Crystal & Symmetry & System & Theory & Remark & Result \\
\hline
CaRhCoP2 & I-4m2 & - & HSE06 & - & density of states within about 0.4 eV of the Fermi level 0.319 states/eV per atom; spin polarisation near the Fermi level 16.51 %; largest spin moment on one atom 1.502 μB \\
BaNi$_{2}$Si & P6$_{3}$/mmc & (11-20) facet, thickness t = 10.0 Å & r2SCAN+rVV10 & - & surface energy 1.24 J/m² \\
HfNbCr$_{4}$ & F-43m & vanadium dopant on a chromium site, 1/16 substitution & r2SCAN+rVV10 & - & substitution energy -0.44 eV \\
CaNi$_{4}$Al$_{8}$ & C2/m & neutral hydrogen in an interstitial position (H$_\text{i}$), 26-atom simulation cell & r2SCAN & - & largest shift of a host atom 0.066 Å \\
MgVO3 & Cmcm & - & mBEEF & - & largest spin moment on one atom 1.076 μB \\
Pd4Cd4Bi & C2/m & - & MACE-MPA-0 (machine-learned potential) & - & volume 19.0 Å³ per atom \\
NaSrCuF6 & P312 & neutral F vacancy, 27-atom cell & GAM & - & theoretical widest gap near the Fermi level 3.432 eV; theoretical gap between filled and empty levels 0.158 eV \\
Ti$_{3}$Mn$_{3}$SiAs$_{2}$ & P-62m & phosphorus dopant on an arsenic site (PAs), 1/6 substitution & r2SCAN & doubtful & density of states within about 0.4 eV of the Fermi level 0.633 states/eV per atom; spin polarisation near the Fermi level -19.73 %; net spin moment of the cell 22.72 μB; largest spin moment on one atom 3.250 μB \\
Ti$_{3}$PdNi$_{2}$ & P4/mmm & (110) facet, thickness t = 7.9 Å & HSE06 & - & work function 4.05 eV \\
BaSrZrTiO$_{6}$ & F-43m & - & LAK & doubtful & hole mass (harmonic mean over directions) 1.290 m_e \\
trigonal TlScGeBr6 & P312, #149 & - & DD-RSH-CAM & - & theoretical widest gap near the Fermi level 4.705 eV; theoretical gap between filled and empty levels 4.705 eV \\
IrO2 & Pa-3 & - & HISS+SOC & - & density of states within about 0.4 eV of the Fermi level 0.421 states/eV per atom \\